Crystal  Symmetry  Case  Theory  Remark  Result
α-cristobalite SiO2(101) surface with 4.9 single silanol groups per nm²  -  band of the O-C stretch of CH3 bonded to O (mixed with the skeletal bend at Si bonded to C and three O; 2 modes per cell) at the reacting site after the step O-H* + SiPh(OMe)3 → O-SiPh(OMe)2* + MeOH, 1.6 nm² cell  GGA-PBEsol  not checked against measurements; the product may have lower forms; rough, from few k-points  IR band intensity per simulation cell (sum over both field directions parallel to the surface) 430 km/mol
homogeneous gas-phase protolytic reaction between NbBr5 and HI producing NbBr4I and HBr  -  -  ωB97X-D3(BJ)  -  molar reaction entropy ΔrS at T = 298 K and p = 1 bar 7.4 J/(mol K); ZPE contribution to the enthalpy of reaction 1.3 kJ mol⁻¹
TiN(111) with a full O layer on the sites of the next N layer and one third of the O terminated by H, versus amorphous SiO2 (4.1 OH/nm²)  -  initial uptake of (cyclopentadienyl)trimethoxohafnium with no inhibitor, precursor at 10 Pa  transition-state theory on optB88-vdW//r2SCAN+rVV10 (no better than guessing on published processes)  r2SCAN+rVV10 missed its lab check on sticking probabilities; first steps on ideal surfaces, not a film's selectivity; one patch of a glass that a learned potential made; the slab has a lower form; this approach missed its lab check on selectivity; uptake on oxidised TiN may be too high  log10(rate on oxidised TiN / rate on SiO2) at 150 °C 0.0; log10(rate on oxidised TiN / rate on SiO2) at 250 °C 0.0; log10(rate on oxidised TiN / rate on SiO2) at 350 °C 0.1
free sheet of graphene  -  one impact of a neutral 25 eV Ar atom, incident along the normal, on a line that passes 1.10 Å from C at the top and 1.11 Å from C at the top, slab at 0 K, depths below the host's highest atom, negative above it  r2SCAN molecular dynamics  one trajectory, not a mean  projectile KE after 1.2 fs 25.02 eV; projectile KE after 7.1 fs 24.61 eV; projectile KE after 13.2 fs 21.55 eV; projectile KE after 20.2 fs 10.59 eV; projectile KE after 22 fs 7.58 eV; projectile KE after 48.9 fs 1.31 eV
Mg segregated at the Σ9 (114)[1-10] symmetric tilt grain boundary in bcc Mo  -  substituting on the most compressed Mo site, one solute atom per 0.84 nm²  r²SCAN  this method missed its lab check  E_seg vs. substitutional solute in bulk Mo (E_seg < 0: segregation favored) 0.10 eV
dissociation of adsorbed CN into C* and N* on Co(0001)  -  -  rev-vdW-DF2  -  C–N distance in the transition state, breaking bond 1.82 angstrom; imaginary frequency of the transition state (magnitude, rigid slab) 592 1/cm; net Bader charge of the adsorbate at the transition state -1.21 e; zero-point energy contribution to the forward activation barrier -0.05 eV
monoclinic HfO2  P21/c, #14  substitutional iridium on the hafnium site, in its lowest form at each charge  DD-r2SCAN  not checked against measurements  Ω_rel at q = 0 -0.9 Å³
the reaction CH3CCH* → CH3CC* + H* on Si-terminated tetragonal MoSi2(112)  -  -  rev-vdW-DF2  not checked against measurements; the surface itself rearranges  reaction energy for separately adsorbed reactants and products -0.28 eV
the aqueous equilibrium [WO2(OH)2(H2O)2] + C2H4O2 ⇌ [WO2(C2H4O2)(OH)2(H2O)] + H2O  -  ligand, in any protonation state: acetate  LC-ωPBE-D3(BJ)/SMD//B3LYP-D4 with no outer waters  not checked against measurements, and ωB97M-V/SMD's mean absolute error on binding constants is 8.1 log units  logarithmic equilibrium constant log K at 25 °C 0.3
bare (110) face of tungsten  -  NH3 adsorbed on a full inhibitor layer of (dimethylamino)trimethylsilane (bound by SiMe3(NMe2) → SiC5H14N* + ½ H2; 2.0 per nm²), 1.48 nm² cell  r2SCAN+rVV10  includes a rearrangement of the surface  nearest-neighbour distance from the molecule's N to surface W 2.29 angstrom; Bader charge of the adsorbate 0.03 e
amorphous Rh80O20  -  melt-quenched  r2SCAN on PBEsol geometries  a learned potential made the glass  approximate Rh contribution to the projected density of states at the Fermi level 97 %; approximate O contribution to the projected density of states at the Fermi level 3 %
isolated neutral K–Rb atom pair  -  lowest electronic state found, relative to the separate atoms  scalar-relativistic r2SCAN  not checked against measurements  interaction energy ΔE_int at 0.6 Å 750.1 eV; interaction energy ΔE_int at 0.7 Å 473.1 eV; interaction energy ΔE_int at 0.8 Å 313.5 eV; interaction energy ΔE_int at 0.9 Å 211.3 eV; interaction energy ΔE_int at 1 Å 142.8 eV; interaction energy ΔE_int at 1.1 Å 99.18 eV
gas-phase EI fragmentation pathway MoI4 + e⁻ → MoI3 + I⁺ + 2e⁻  -  -  CCSD(T)//ωB97X-D3(BJ)  not checked against measurements; includes a large, rough spin-orbit shift  thermochemical onset at 0 K 12.49 eV
gas-phase reaction Ga(iBu)Cl2 → GaCl2 + iBu  -  -  a collision-limit estimate on PBE0-D3(BJ)  not checked against measurements  log10 of an upper bound on the high-pressure rate constant in s⁻¹ at 200 °C -12.4; log10 of an upper bound on the high-pressure rate constant in s⁻¹ at 300 °C -6.7; log10 of an upper bound on the high-pressure rate constant in s⁻¹ at 400 °C -2.7
gas-phase dissociative ionization e⁻ + InCl3(thf) → InCl2(thf) + Cl⁺ + 2 e⁻  -  thf: tetrahydrofuran  PBE0-D3(BJ)//ωB97X-D3(BJ)  not checked against measurements  thermochemical onset at 0 K 16.88 eV
gas-phase electron-impact dissociative ionization e + TeBr2 → TeBr⁺ + Br + 2e  -  -  B2GP-PLYP-D3(BJ)//ωB97X-D3(BJ)  not checked against measurements  thermochemical onset at 0 K 10.64 eV